Calculated properties

Calculations on a (001)-oriented surface of MnVAs (space group P4/nmm) (Mn-terminated, with As beneath) with r2SCAN yield a displacement of surface manganese atoms away from the middle of the slab of -0.17 Å.
Calculations on a (103)-oriented surface of InHf2 (space group I4/mmm) (InHf2-terminated, with InHf2 beneath) with r2SCAN yield a displacement of surface hafnium atoms away from the middle of the slab of -0.09 Å and a displacement of surface indium atoms away from the middle of the slab of 0.16 Å.
Calculations on a (10-10)-oriented surface of TiTe (space group P63/mmc) (Te-terminated, with 2 Ti beneath) with r2SCAN yield a displacement of surface tellurium atoms away from the middle of the slab of 0.15 Å.
With r2SCAN+rVV10, we obtain for a (51-2)-oriented surface of La3Si3Cl2 (space group C2/m) (SiCl-terminated, with La2Si2Cl beneath) a displacement of surface silicon atoms away from the middle of the slab of 0.01 Å and a displacement of surface chlorine atoms away from the middle of the slab of 0.09 Å.